Calculated properties

When a hydrogen interstitial defect in 3C-CSi (defects of charge -1 at 1 × 10²⁰ cm⁻³, no scattering by free electrons or holes) is calculated with HSE06 (partly with r2SCAN force constants) + T-matrix and Boltzmann transport (remark: the same calculation in r2SCAN missed its lab check on dopants that give free carriers; the defect's scattering is probably a little low; may not be converged in the phonon mesh), the lattice thermal conductivity κL at 200 K is 559 W/m-K, the lattice thermal conductivity κL at 400 K is 254 W/m-K and the lattice thermal conductivity κL at 600 K is 169 W/m-K.